First-principles data

Within RPA@r²SCAN, Zn2AgTi (space group Fm-3m, No. 225) is found to have a heat of formation of -0.08 eV atom⁻¹.
NbW2Mo9 (space group Immm) (-0.75% biaxial strain in the (010) plane) was studied in r2SCAN meta-GGA, where its lowest optical phonon frequency at Γ (imaginary shown as negative) equals 139.3 cm^-1.
Within AFQMC, KRbCa2AsSb (space group P4mm) is found to have a cohesive energy (E_coh) of 2.800 eV atom⁻¹.
Within HSE06 hybrid DFT, ZrLiSe2 (space group P-3m1, No. 164) (+1.5% [0001] uniaxial strain) is found to have a theoretical bandgap energy of 0.00 eV.
Within WC, CuCaSi3 (space group I4mm, No. 107) is found to have an average DOS within approximately ±0.2 eV of the Fermi level of 0.200 states/eV per atom.
ordered ZnSe0.5S0.25Te0.25 (space group I-42m, No. 121) was studied in HISS+SOC, where its theoretical bandgap energy equals 2.68 eV.
PbGe8C (space group R3m, No. 160) was studied in SCAN+rVV10, where its heat of formation equals 0.38 eV atom⁻¹.
Co3VS4 (space group P-43m, No. 215) was studied in DFT (PBEsol) (remark: without LO-TO splitting), where its highest phonon wavenumber at q = 0 (without LO–TO splitting) equals 474 cm^-1.
AgAuS2 (space group C2/m) (+2% uniaxial strain along [100]) was studied in HSE06+D3(BJ), where its lowest optical phonon frequency at Γ (imaginary shown as negative) equals 38.21 cm^-1.
Within r2SCAN meta-GGA, rock salt indium(III) phosphide (space group Fm-3m, No. 225) (+0.5% equibiaxial strain in (110)) is found to have an average DOS within approximately ±0.2 eV of the Fermi level of 0.508 states/eV per atom, an average electron speed at the Fermi level of 7.018 10⁵ m/s, an energy difference ΔE with respect to the unstrained lattice of 0.534 meV/atom and a mean in-plane normal stress in the tension-positive convention of 0.802 GPa.
Mo3WN8 (space group P-6m2) was studied in r²SCAN+rVV10+SOC, where its conduction-band effective mass equals 0.59 m0.
post-perovskite magnesium metagermanate was studied in DFT (PBEsol), where its frequency of the highest optical mode at Γ in the computed cell equals 726.8 cm^-1.
Within DFT (PBEsol), Hg3BeS4 (space group I-42m, No. 121) (remark: without LO-TO splitting) is found to have a highest phonon wavenumber at q = 0 (without LO–TO splitting) of 506 cm^-1.
ordered Sc0.5In0.5N (space group Pmmn, No. 59) was studied in r2SCAN meta-GGA, where its volume per atom equals 12.1 Å³/atom.
Within MGGAC, Zn2Hg2BeS5 (space group R3m, No. 160) is found to have a theoretical bandgap energy of 1.69 eV.
Ti4SnN2O (space group P-6m2) was studied in HSE06 hybrid DFT, where its average DOS within approximately ±0.2 eV of the Fermi level equals 0.418 states/eV per atom.
Within MS2, Ag5Se (space group P-62m, No. 189) is found to have a theoretical bandgap energy of 0.00 eV.
ordered ZnSe0.25S0.5Te0.25 (space group Cm, No. 8) was studied in Stillinger-Weber (force field) (remark: without LO-TO splitting), where its highest phonon wavenumber at q = 0 (without LO–TO splitting) equals 431 cm^-1.
Within DFT (PBEsol), Li2RhSb (space group F-43m) is found to have a lowest optical phonon frequency at Γ (imaginary shown as negative) of 164.0 cm^-1 and a mean free path of electrons at 300 K of 6.431 nm.
ordered CuGa0.5Al0.5O2 (space group P-6m2, No. 187) was studied in vdW-DF-cx, where its theoretical minimum direct band gap equals 2.008 eV.
Within DFT (PBEsol), Ir2Ta2La (space group I4/mmm, No. 139) is found to have an electrical resistivity at 300 K of 16.0 micro-ohm cm.
ilmenite TiSnO3 was studied in DFT (PBEsol) (remark: doubtful), where its Tr(κL)/3 at 300 K equals 7.431 W/(m·K) and its lattice thermal conductivity (κxx + κyy + κzz)/3 at 300 K with one isotope per element equals 7.502 W/(m·K).
Within DFT (PBEsol), L12 Pd3Ti (+0.75% equibiaxial strain in (111)) is found to have a lowest optical phonon frequency at Γ (imaginary shown as negative) of 137.9 cm^-1.
Within PET-OMat-S (machine-learned potential), Cu3AsS4 (space group P-43m, No. 215) (-1% [110] uniaxial strain) (remark: without LO-TO splitting) is found to have a highest phonon wavenumber at q = 0 (without LO–TO splitting) of 312 cm^-1.